First-principles data

r2SCAN predicts that a (221) slab of TaRh2Pt (P4/mmm, no. 123) has a γ_surf of 2.67 J/m².
r2SCAN+rVV10 predicts that In4PbBi3 (I4/mcm, no. 140) has a net magnetic moment μ of 0.00 μB/atom.
r2SCAN gives RbTlCuNbOTe3 (P21/c) a mass per unit volume of 5.33 g/cm^3, an energy above the convex hull of competing phases of 61 meV atom⁻¹ and an atomisation energy per atom of 3.82 eV atom⁻¹.
r2SCAN, against HSE06's band edges predicts that H in an interstitial position (H_i) in CuMgHgInTe4 (I-4, no. 82) has a donor ionisation energy (EC − ED) of 0.29 eV, an EA − EV of 0.92 eV, a distance of the deepest charge transition level from the closer band edge of 0.29 eV and a defect formation energy of interstitial hydrogen in the +1 charge state for EF at the top of the valence band of 0.98 eV.